DFT results

Cu₂O₁₀P₂Pu (space group C2/m, #12) was studied in r2SCAN+U, where its abs(m_spin) on Cu (SOC) equals 0.74 μ_B and its abs(m_spin) on Pu (SOC) equals 1.54 μ_B.

Ta6MnIn (space group Pm-3) was studied in r2SCAN meta-GGA, where its abs(m_spin) on Ta (SOC) equals 0.21 μ_B, its abs(m_spin) on Mn (SOC) equals 3.21 μ_B and its total spin moment (SOC included) equals 0.72 μB per formula unit.

Within r2SCAN meta-GGA, CrRh₆Ta (space group P4/mmm, #123) is found to have an abs(m_spin) on Cr (SOC) of 2.76 μ_B.

Within r2SCAN meta-GGA, H₃IrPu (space group P1̄, #2) is found to have an abs(m_spin) on Pu (SOC) of 4.20 μ_B and a total spin moment (SOC included) of 4.85 μB per formula unit.

AmBaFe₂O₅ (space group P4/mmm, #123) was studied in r2SCAN+U, where its abs(m_spin) on Fe (SOC) equals 3.65 μ_B and its abs(m_spin) on Am (SOC) equals 5.33 μ_B.

Ni₂SbY (space group P6₃/mmc, #194) was studied in r2SCAN meta-GGA, where its abs(m_spin) on Ni (SOC) equals 0.21 μ_B and its total spin moment (SOC included) equals 0.38 μB per formula unit.

Within r2SCAN meta-GGA, Ce₂CuLiO₂Te₂ (space group P4̄m2, #115) is found to have an abs(m_spin) on Ce (SOC) of 0.93 μ_B.

GaIrRhTi (space group F4̄3m, #216) was studied in r2SCAN meta-GGA, where its abs(m_spin) on Rh (SOC) equals 0.48 μ_B, its abs(m_spin) on Ir (SOC) equals 0.24 μ_B and its total spin moment (SOC included) equals 0.87 μB per formula unit.

Within r2SCAN meta-GGA, antiperovskite CCo₃Sn is found to have an abs(m_spin) on Co (SOC) of 0.97 μ_B and a total spin moment (SOC included) of 2.91 μB per formula unit.

Ac₂Rb₃S₆U (space group C2/m, #12) was studied in r2SCAN+rVV10, where its abs(m_spin) on U (SOC) equals 2.51 μ_B and its total spin moment (SOC included) equals 2.89 μB per formula unit.

Within r2SCAN meta-GGA, AmH₃O₃ (space group P6₃/m, #176) is found to have an abs(m_spin) on Am (SOC) of 5.38 μ_B.

NaNpCl4 (space group Imma) was studied in r2SCAN+rVV10, where its abs(m_spin) on Np (SOC) equals 3.53 μ_B.

FrMo(SO4)2 (space group P-3) was studied in r2SCAN+U, where its abs(m_spin) on Mo (SOC) equals 1.80 μ_B and its total spin moment (SOC included) equals 3.00 μB per formula unit.

Within r2SCAN meta-GGA, Na2Cu2PuS4 (space group C2/m) is found to have an abs(m_spin) on Pu (SOC) of 3.91 μ_B.

Within r2SCAN meta-GGA, FeGa₄IrY₂ (space group Amm2, #38) is found to have an abs(m_spin) on Fe (SOC) of 2.66 μ_B.

Within r2SCAN meta-GGA, Li₂MgPuS₄ (space group P2/m, #10) is found to have an abs(m_spin) on Pu (SOC) of 3.77 μ_B.

Na2CuHgCl6 (space group P1) was studied in r2SCAN+rVV10, where its abs(m_spin) on Cu (SOC) equals 0.57 μ_B.

MgNa₂PuTe₄ (space group P2/m, #10) was studied in r2SCAN+rVV10, where its abs(m_spin) on Pu (SOC) equals 4.31 μ_B.

Within r2SCAN+U+rVV10, Br₆MnNaTl₂ (space group P1̄, #2) is found to have an abs(m_spin) on Mn (SOC) of 4.00 μ_B and a total spin moment (SOC included) of 4.01 μB per formula unit.

CrGaIr₂ (space group P4/mmm, #123) was studied in r2SCAN meta-GGA, where its abs(m_spin) on Cr (SOC) equals 2.45 μ_B.

Tl3GdI6 (space group C2) was studied in r2SCAN+rVV10, where its abs(m_spin) on Gd (SOC) equals 6.99 μ_B and its total spin moment (SOC included) equals 6.98 μB per formula unit.

BaBr₄Pu (space group C2/c, #15) was studied in r2SCAN+rVV10, where its abs(m_spin) on Pu (SOC) equals 5.31 μ_B and its total spin moment (SOC included) equals 5.87 μB per formula unit.

Within r2SCAN+rVV10, Cs₃Pa₃Te₈Zr (space group R3̄m, #166) is found to have an abs(m_spin) on Pa (SOC) of 1.24 μ_B and an abs(m_spin) on Zr (SOC) of 0.61 μ_B.

Within r2SCAN meta-GGA, CrHf₃Ni₁₂ (space group P4/mmm, #123) is found to have an abs(m_spin) on Cr (SOC) of 2.66 μ_B and a total spin moment (SOC included) of 2.56 μB per formula unit.

CuF₈Hg₂Sr (space group P1̄, #2) was studied in r2SCAN+U, where its abs(m_spin) on Cu (SOC) equals 0.78 μ_B and its total spin moment (SOC included) equals 1.00 μB per formula unit.

Within r2SCAN+U, FeO₆OsPa (space group C2/c, #15) is found to have an abs(m_spin) on Fe (SOC) of 3.41 μ_B, an abs(m_spin) on Os (SOC) of 1.19 μ_B and a total spin moment (SOC included) of 1.10 μB per formula unit.

FO₄PaV (space group C2/m, #12) was studied in r2SCAN meta-GGA, where its abs(m_spin) on V (SOC) equals 0.63 μ_B.

Within r2SCAN+U, CoAuF5 (space group C2/c) is found to have an abs(m_spin) on Co (SOC) of 2.60 μ_B.

CsI₆MnY (space group P312, #149) was studied in r2SCAN+U+rVV10, where its abs(m_spin) on Mn (SOC) equals 4.63 μ_B and its total spin moment (SOC included) equals 5.00 μB per formula unit.

Within r2SCAN+rVV10, K4Ce3PuSe8 (space group R-3m) is found to have an abs(m_spin) on Ce (SOC) of 1.00 μ_B and an abs(m_spin) on Pu (SOC) of 4.66 μ_B.

CeAu3Al7 (space group R-3c) was studied in r2SCAN meta-GGA, where its abs(m_spin) on Ce (SOC) equals 0.94 μ_B.

C15 Co₂Hf was studied in r2SCAN meta-GGA, where its abs(m_spin) on Hf (SOC) equals 0.27 μ_B, its abs(m_spin) on Co (SOC) equals 1.34 μ_B and its total spin moment (SOC included) equals 2.03 μB per formula unit.